Calculated properties

Formula & Symmetry & Functional & Result \\
\hline
Ta$_{6}$NbW & Cmmm & DFT (r2SCAN) & V$_{zz}$(Nb) -0.76 ×10²¹ V/m²; (V$_{xx}$ − V$_{yy}$)/V$_{zz}$ at the Nb site 0.44; Nb quadrupolar coupling constant C$_{Q}$ (absolute value) 5.89 MHz; highest-frequency Nb NQR line 0.967 MHz; V$_{zz}$(W) 1.93 ×10²¹ V/m²; (V$_{xx}$ − V$_{yy}$)/V$_{zz}$ at the W site 0.28 \\
SrAgZn$_{2}$ & Pmn2$_{1}$ & DFT (r2SCAN) & V$_{zz}$(Sr) -1.96 ×10²¹ V/m²; (V$_{xx}$ − V$_{yy}$)/V$_{zz}$ at the Sr site 0.65; Sr quadrupolar coupling constant C$_{Q}$ (absolute value) 14.5 MHz; highest-frequency Sr NQR line 2.33 MHz; V$_{zz}$(Ag) 9.45 ×10²¹ V/m²; (V$_{xx}$ − V$_{yy}$)/V$_{zz}$ at the Ag site 0.48 \\
Y$_{7}$S & Cmcm & DFT (r2SCAN) & V$_{zz}$(S) 1.71 ×10²¹ V/m²; (V$_{xx}$ − V$_{yy}$)/V$_{zz}$ at the S site 0.78; S quadrupolar coupling constant C$_{Q}$ (absolute value) 2.86 MHz; highest-frequency S NQR line 1.57 MHz \\
CsRbSnTeSe2 & C2/m & r2SCAN+rVV10 & V$_{zz}$(Cs) 6.03 ×10²¹ V/m²; (V$_{xx}$ − V$_{yy}$)/V$_{zz}$ at the Cs site 0.45; Cs quadrupolar coupling constant C$_{Q}$ (absolute value) 0.500 MHz; highest-frequency Cs NQR line 0.105 MHz; V$_{zz}$(Rb) -1.62 ×10²¹ V/m²; (V$_{xx}$ − V$_{yy}$)/V$_{zz}$ at the Rb site 0.82 \\